DFT results

formula & space group & case & method & electronic DOS in a window of about ±0.2 eV centered on the Fermi energy [states/eV per atom] \\
\hline
Nb$_{3}$ZrC$_{4}$ & R$\bar{3}$m & (11$\bar{2}$0) face, 8.0 Å film & DFT (PBE) & 0.365 \\